Computed values

At the rev-vdW-DF2//r2SCAN+rVV10 level, the etch step Cl2(g) → 2 Cl (each on 2 Mo) (Cl2 breaking its Cl-Cl bond) on bare β-Mo2N(001) (1.44 nm² cell) (remark: not checked against measurements; its electronic state is in doubt; r2SCAN+rVV10's magnetism here may be an artefact; the surface is metastable, as it has a lower form) shows a reaction energy ΔEr from the isolated reactants to the product of -5.43 eV. According to r2SCAN+rVV10 on r2SCAN geometries, an interstitial Sc impurity in hydrogenated silicon nitride dielectric (amorphous SiN:H, [H] = 20 at.%) (total charge +2, EF halfway between the band edges, sample mean over cells with the metal at each cell's lowest-energy site) (remark: not checked against measurements; the glass is a bond-switching model; the guest binds to a flaw of the glass in some cells) has a solution energy with bulk scandium as the reference state of -0.23 eV and an E_sol (ref. free Sc atom) of -4.42 eV. According to RPBE//r2SCAN+rVV10, the reaction HF(g) → F(surface) + 1/2 H2(g) on initially bare Ag(111), after adsorbing 10.4 F per nm² (0.86 nm² cell) (remark: r2SCAN+rVV10 missed its lab check; a rebuilt layer, which a real surface needn't reach) has a mean reaction energy between zero coverage and this coverage of 0.71 eV. At the harmonic transition-state theory on r2SCAN+rVV10//rev-vdW-DF2 level, the decomposition of CoH(PF₃)₄* to Co(PF₃)₄* + H* over Co/Si-terminated CoSi(100) in the presence of coadsorbed N(CH₃)₂ (2.6 nm⁻²) (in-plane cell area 1.56 nm²) (remark: the same calculation in rev-vdW-DF2 missed its lab check on clean surfaces' barriers; the slab's lower magnetic state isn't used; may be too fast, as any rise to the separated fragments isn't counted) shows a log10 of the reactive sticking coefficient at 300 °C, neglecting site blocking by the layer of -2.6. At the HSE06 hybrid DFT level, a Cl dopant on an O site adjacent to a Mg dopant on an Al site (Cl_O–Mg_Al) in α-aluminum oxide (charge +1, spin 1/2, about C1 symmetry, nucleus: Cl with 3 Al at 2.13 to 2.26 Å and 1 Mg at 2.32 Å, part of the defect, 2.75 Å from the atom with the most spin) (remark: this charge is never the stable one; the isotropic part lacks core polarization; in a test radical the isotropic part was over 25% off the all-electron value) shows a ³⁵Cl principal hyperfine coupling constant of smallest magnitude of -1.85 MHz, a ³⁵Cl principal hyperfine coupling constant of intermediate magnitude of -1.87 MHz and a largest-magnitude principal value of the ³⁵Cl hyperfine tensor of 3.37 MHz. According to TASK on r2SCAN geometries, C2/m β-Ga₂O₃ with 1.67% Bi substitution on the Ga sublattice (6.3×10²⁰ dopants/cm³) (r2SCAN cell dimensions of the dopant-free crystal, periodic neutral dopants on 6-coordinate sites with O ligands, spin-orbit effects excluded) (remark: not checked against measurements) has a computed average position of the impurity-derived gap band with respect to the valence band top of 1.35 eV, a computed offset from the valence band maximum to the bottom of the in-gap dopant band of 1.32 eV, a computed upper limit of the impurity-induced band of gap states above the valence band maximum (VBM) of 1.36 eV, an occupancy of the in-gap impurity band of 100 %, a projection of the in-gap impurity band onto the Bi atom of 28 % and a weight on the first coordination shell of Bi of the impurity band (IB) within the bandgap of 61 %. According to HSE06 on r2SCAN geometries, 4H-SiC (P63mc) with V on 6.25% of the Si sites (3.0×10²¹ cm⁻³) (periodic array of neutral dopants, site beside 4 C (quasi-cubic), at the undoped r2SCAN lattice, no spin-orbit coupling) (remark: not checked against measurements) has a computed mean energy of the lowest majority-spin impurity band in the gap above the valence band edge of 1.52 eV, a computed bottom of the lowest-lying majority-spin impurity band within the bandgap, relative to the VBM of 1.43 eV, a computed lowest spin-majority gap impurity band, upper edge above the VBM of 1.63 eV, an electron filling of the lowest-lying majority-spin impurity band within the bandgap of 89 %, a fraction on V of the lowest majority-spin impurity band in the gap of 83 % and a V-neighbor fraction of the lowest majority-spin IB in the gap of 4 %. According to r2SCAN on r2SCAN+rVV10 geometries, a free-standing (001) film of 6 cation layers cut from monoclinic (P21/c) ZrO2 (2×1 cell, bare, doped with 1 La for Zr and 1 F for O per 54 Å² cell, dopants in the middle layers) (remark: not checked against measurements) has a La incorporation energy from hexagonal La₂O₃ and HF with monoclinic ZrO₂ and H₂O formed of -0.689 eV per La and an absolute difference in vacuum-level step between the doped and undoped films of 0.00 eV. According to harmonic transition-state theory on RPBE//rev-vdW-DF2, the reaction MoH2(EtCp)2* → MoH2(cyclo[C(CH2CH2)CHCHCHCH])(EtCp)* + H* on Mo(110) (remark: an adsorbate's ring lies on the surface, and has nearly left its metal; it probably has a faster way to split) has a log10(k1/s⁻¹), forward step, T = 200 °C of 3.0, a log10(k1/s⁻¹), forward step, T = 300 °C of 4.6, a log10(k1/s⁻¹), forward step, T = 400 °C of 5.8 and a log₁₀(k_−1/s⁻¹), reverse step, per site with θ = 1 for each reacting adsorbate, T = 300 °C of 3.0. According to HSE06 on r2SCAN geometries, Si_i at the 90° C-core Shockley partial in the basal plane of silicon carbide (SiC) (P6₃mc, hexagonal) (4H polytype, Burgers vector 1/3⟨1-100⟩, line along ⟨11-20⟩, glide plane (0001), core structure: glide set, with the single-period reconstruction, one defect per 12.3 Å of line) (remark: not checked against measurements) has a ground-state charge of the core-segregated defect with EF at the middle of the band gap of 0.00 e, a most stable charge state in the bulk with the Fermi level at mid-gap of 2 e, a (+1/0) transition level above the bulk valence band maximum for the defect at the dislocation core of 1.43 eV, a charge transition level ε(+3/+2) in the bulk, relative to the VBM of 0.87 eV and a charge transition level ε(+2/0) in the bulk, relative to the VBM of 2.17 eV. At the RPBE level, sigma-9 (114)[11̄0] symmetric tilt grain boundary in bcc W containing Ru (one solute per 0.85 nm² of boundary area) (remark: the same calculation in r2SCAN missed its lab check) shows a segregation energy at the preferred site with respect to the substitutional position in bulk W (negative = exothermic) of -1.37 eV. According to PBEsol ΔSCF on r2SCAN geometries, a Zr dopant on an Al site adjacent to a native N interstitial (Zr_Al–Nᵢ) in 2H-aluminum nitride (charge -2, atom: Zr with 6 N at 2.09 to 2.94 Å, part of the defect) (remark: such values missed their lab check, which had only other elements) has a Zr 3d core-level shift with respect to Zr_Al in the +1 charge state of -2.33 eV.